Calculated properties

Crystal	Symmetry	Method	abs. cross section per particle volume (small sphere in water, 400–700 nm) [μm²/μm³]	abs. cross section per particle volume (small sphere in water, 700–1350 nm) [μm²/μm³]
tetragonal Pt2Ti2Y	I4/mmm	DFT (r2SCAN)	18	6.8
orthorhombic Al2Ga9In3	Immm	DFT (r2SCAN)	3.5	1.1
tetragonal ScZn4Zr3	P4/mmm	DFT (r2SCAN)	13	4.7
tetragonal La2SSb2Te	P4mm	r2SCAN+rVV10	17	7.8
HfNb2As	Cmcm	DFT (r2SCAN)	12	4.5
tetragonal In3LiRh4	I4/mmm	DFT (r2SCAN)	19	6.7
Mg3Pd2Al9	Immm	DFT (r2SCAN)	8.1	3.3
tetragonal CoIn5Y	P4/mmm	DFT (r2SCAN)	11	4.6
monoclinic S5Sc6Zn	C2/m	DFT (r2SCAN)	35	6.6
tetragonal SnTe2	I4/mmm	r2SCAN+rVV10	7.9	3.9
tetragonal Ag5BaIn	I-4m2	DFT (r2SCAN)	26	3.9
SrGa4Al3	P4/mmm	DFT (r2SCAN)	9.9	2.8